* m-HfO₂, Sn_Hf defect, total magnetic moment 1 μB for q = -1 and 0 μB for q = -2: r2SCAN meta-GGA (remark: one charge is never the lowest (negative U); such barriers missed their lab check, and real ones can be far lower) classical capture barrier from the configuration-coordinate curves (electron capture at charge -1) 0.00 eV, Marcus capture barrier (electron capture at charge -1) 0.00 eV
* amorphous multicomponent oxide with In, Ga and Zn cations in a mole ratio of 5:1:3, O atom (bonded to 2 In and 1 Zn; 3.18 Å from the defect) at interstitial H (charge -1; as a hydroxyl; nearest metals Zn at 2.6 Å, In at 2.8 Å, In at 2.9 Å, In at 3.1 Å and In at 3.1 Å): HSE06 on r2SCAN geometries (remark: such values missed their lab check; a learned potential made the glass; metals trap two of the electrons, and in HSE06 such forms are almost never as stable as charge +1; includes a lasting rearrangement of the glass) quadrupole coupling C_Q of ¹⁷O 5.48 MHz